Computed values

| Formula | Case | Method | Remark | Sole stable charge state within the Si<sub>0.5</sub>Ge<sub>0.5</sub> band gap [e] |
|---|---|---|---|---|
| Si dangling bond (backed by one Ge, one O and one Si) with B in place of the Si near the interface of SiO2 on Si0.5Ge0.5(001) strained to Si | d<sub>int</sub> = 0.7 Å (in Si<sub>0.5</sub>Ge<sub>0.5</sub>, from interface #2) | HISS | one site in one model; shallow levels aren't counted | 0.00 |